Calculated properties

2H-WSe$_2$ [P6$_3$/mmc, #194], H interstitial complexed with an O atom occupying a Se lattice site, 2H polytype, at the measured lattice, charge +1, atom: W with 1 O at 2.19 Å and 5 Se at 2.51 to 2.53 Å, 2.2 Å from the defect / PBEsol ΔSCF on r2SCAN geometries (remark: such values missed their lab check, which had only other elements) / core-level W 4f binding-energy shift (relative to the perfect crystal): 0.66 eV